* monoclinic HfO2 [P21/c], Lu on Hf's site next to Ta on Hf's site, charge -1, spin 1/2, about C1 symmetry, nucleus: Ta with 7 O at 2.00 to 2.24 Å, part of the defect and with the most spin: PBEsol on HSE06 geometries atomic spin population (Voronoi partitioning) 0.549 electrons